- methylated amorphous SiO2 (a model of SiOCH), with 2.8 Si-CH3 and 1.4 OH per nm², tricarbonyl(2,3-dimethylbutadiene)ruthenium adsorbed, 1.45 nm² cell: transition-state theory on ωB97M-V//r²SCAN+rVV10 (remark: not checked against measurements; one patch of a glass that a learned potential made; the slab may have a lower form) log10 of the first-order rate constant for molecular desorption in s⁻¹ at 150 °C 11.3, log10 of the first-order rate constant for molecular desorption in s⁻¹ at 250 °C 12.7
- bare Cu(111), tetrakis(tert-butoxo)hafnium adsorbed on a full inhibitor layer of 3-hexyne (bound by hexyne → C6H9* + ½ H2; 2.7 per nm²), less one molecule per cell,, 1.48 nm² cell: transition-state theory on rev-vdW-DF2//r²SCAN+rVV10 (remark: not checked against measurements; with estimated vibrations) log10 of the first-order rate constant for molecular desorption in s⁻¹ at 150 °C 11.8
- clean (0001) surface of ruthenium, HfCl4 adsorbed on a full inhibitor layer of CF3COOH (bound by CF3COOH → C2O2F3* + ½ H2; 6.3 per nm²), 1.57 nm² cell: transition-state theory on optB88-vdW//r²SCAN+rVV10 (remark: not checked against measurements; with estimated vibrations) log10 of the first-order rate constant for molecular desorption in s⁻¹ at 150 °C 12.5